mBEEF gives Ca2Au3Bi (P6/mmm) (remark: doubtful) a density of states within about 0.4 eV of the Fermi level of 0.346 states/eV per atom. rVV10 gives a neutral Si-on-Te antisite (site 2 of 2) in Sc8SiAs3Te4 (R-3m) (32-atom cell) a density of states within about 0.4 eV of the Fermi level of 0.356 states/eV per atom.